First-principles data

Formula, Space group, Method, Result
(010)-oriented NiPd₅ surface, Cmmm, DFT (r2SCAN), work function Φ 4.96 eV
Ba₄Ta₂O₉, P321, "derived from HSE06, and from the study of self-trapping (r2SCAN, with the carrier's self-interaction removed), with any spin-orbit correction", computed band gap (including any spin-orbit correction) minus the self-trapped electron level depth 3.90 eV